{"compound": "S_Al substitutional defect at the coincidence interface between NiAl(110) and O-terminated SiO2(0001) (α-quartz)", "system": "substitutional solute on the Al sublattice at 1.6 Å from the interfacial plane, 1.74 nm² per solute, 15:8 supercell matching, rotation 30°, in-plane strain in SiO2 of 2.9% and 0.8%", "method": "r²SCAN", "remark": "not checked against measurements; an idealized interface, with no sites tried inside the SiO2; the partner has distorted; a lower, rearranged form isn't counted", "segregation energy from a substitutional site in bulk NiAl (negative if bound) [eV]": -2.21}
{"compound": "Cu substituting for Ni at the Σ5 (310)[001] symmetric tilt grain boundary in CsCl-type NiAl", "system": "substituting on the most compressed Ni site, one solute atom per 0.78 nm²", "method": "r²SCAN", "remark": "not checked against measurements", "segregation energy from a substitutional site in bulk NiAl (negative if bound) [eV]": 0.02}
{"compound": "P replacing Al at the coincidence heterointerface of NiAl(110) and the Si-terminated (111) face of 3C-SiC", "system": "areal solute density 1/1.16 nm⁻², commensurate 10:14 surface cells, θ = 10.9°, ε(SiC) = 1.4%, -0.6%", "method": "r²SCAN", "remark": "not checked against measurements; an idealized interface, with no sites tried inside the SiC", "segregation energy from a substitutional site in bulk NiAl (negative if bound) (most stable site) [eV]": -1.26}
{"compound": "Cl substituting for Al at the metastable form of the coincidence interface of NiAl(110) with N-terminated wurtzite AlN(000-1)", "system": "areal solute density 1/0.93 nm⁻², commensurate 8:11 surface cells, θ = 12.4°, ε(AlN) = 3.7%, -2.7%", "method": "r²SCAN", "remark": "not checked against measurements; an idealized interface, with no sites tried inside the AlN; the clean interface may be only metastable; the solute relaxes over 1 Å off that site", "segregation energy from a substitutional site in bulk NiAl (negative if bound) (most stable site) [eV]": -2.84}
{"compound": "P substituting for Ni at the coincidence interface of NiAl(110) with Ru(0001)", "system": "substituting on the most open Ni site, one solute atom per 0.93 nm², matched at 8:15 surface cells, rotated by 30°, Ru strained by -0.2% and -2.2%", "method": "r²SCAN", "remark": "not checked against measurements; an idealized interface, with no sites tried inside the Ru", "segregation energy from a substitutional site in bulk NiAl (negative if bound) [eV]": -2.12}
{"compound": "Cl substituting for Ni at the coincidence interface of NiAl(110) with bcc Ta(110)", "system": "Γ = 1/0.70 atoms/nm², 2:3 interface supercell, twisted by 0°, Ta lattice strained 0.1% and 0.1%", "method": "RPBE", "remark": "not checked against measurements; an idealized interface, with no sites tried inside the Ta; the solute relaxes over 1 Å off that site", "segregation energy from a substitutional site in bulk NiAl (negative if bound) (most stable site) [eV]": -1.48}